First-principles data

monoclinic Na2Si2O5(001) (#14), top layer Na, then NaO, from the bulk band edges; DFT (r2SCAN); ionization energy: 5.27 eV
wurtzite GaN, (C_N–Li_Ga) defect complex; DFT (r2SCAN) (remark: C_N–Li_Ga(+3) can rearrange into a lower defect; C_N–Li_Ga can rearrange into a lower defect); transition level above valence band (+3/+1): 0.82 eV